DFT results

Q: What does AM05 give for CdAl2Te4 in I422, #97?
A: The near-Fermi-level density of states (DOS, window half-width ≈ 0.2 eV) is 0.222 states/eV per atom.

Q: What does HSE03 give for W4Pd in Fmmm, #69?
A: The near-Fermi-level density of states (DOS, window half-width ≈ 0.2 eV) is 0.504 states/eV per atom.

Task: estimate the GGA-PBEsol result for TiRh5 in Cmmm, #65 ([001] axis strained uniaxially by -1%).
Answer: near-Fermi-level density of states (DOS, window half-width ≈ 0.2 eV) 1.069 states/eV per atom, strain-induced change in total energy 1.205 meV atom⁻¹ and stress along the uniaxial loading direction (positive for tension) -2.817 GPa

Q: What does OFR2 give for YNi4Ge in Cmmm?
A: The near-Fermi-level density of states (DOS, window half-width ≈ 0.2 eV) is 0.657 states/eV per atom.

Task: estimate the OFR2 result for PbGe3 in P-4m2, #115 (cell parameters taken from SnGe3).
Answer: near-Fermi-level density of states (DOS, window half-width ≈ 0.2 eV) 0.068 states/eV per atom

Task: estimate the optB88-vdW result for RuSn2 in I4/mcm, #140 ((100) plane strained biaxially by +0.8%).
Answer: near-Fermi-level density of states (DOS, window half-width ≈ 0.2 eV) 0.647 states/eV per atom

Q: What does r2SCAN+SOC give for MgPb3SnSe5 in R3m, #160 (cell parameters taken from MgPb3SnS5)?
A: The near-Fermi-level density of states (DOS, window half-width ≈ 0.2 eV) is 0.031 states/eV per atom.

Task: estimate the r2SCAN-L result for Co2Zn2Si in P-3m1, #164 (cell parameters taken from Co2Al2Si).
Answer: near-Fermi-level density of states (DOS, window half-width ≈ 0.2 eV) 0.571 states/eV per atom